{"formula": "tin-oxo resist model compound Sn(CH₃)₂(OH)-OSn(OH)₂CH₃ undergoing Sn–O cleavage by HCl in aqueous medium", "case": "microsolvated by 3 additional H2O, c(preassociated etchant) = 1 mol/L, entering ligand first adds to the metal center", "xc": "r²SCAN-D4/SMD//B3LYP-D4", "remark": "this method missed its lab check; no saddle was found, so a constrained structure stands in for it; includes the metal's uptake of water; the metal may hold too few waters; forms with a further bridge, which can be much lower, were left out", "Gibbs free energy change ΔG on going from the separated reactants to the second TS (Sn–O scission) at 25 °C [kJ/mol]": -31.8}
{"formula": "reaction in which water breaks the Si-F bond of aqueous Si(OH)₃-F", "case": "6 additional explicit water molecules, pure water, associative mechanism", "xc": "ωB97M-V/C-PCM//B3LYP-D4", "remark": "this method missed its lab check; in ωB97M-V/SMD it lies below a neighboring minimum, so is no barrier from that side", "free energy of the hydrogen-transfer transition state TS2 with respect to the isolated reactants at 25 °C [kJ/mol]": 41.3}